{"compound": "Sr₂Ag (001)", "space_group": "Pnma", "system": "thickness t = 11.1 Å", "method": "r2SCAN+SOC", "vacuum work function [eV]": 2.54}
{"compound": "MgLaSn (100)", "space_group": "P4/nmm", "system": "thickness t = 18.4 Å", "method": "r2SCAN+SOC", "vacuum work function [eV]": 3.42}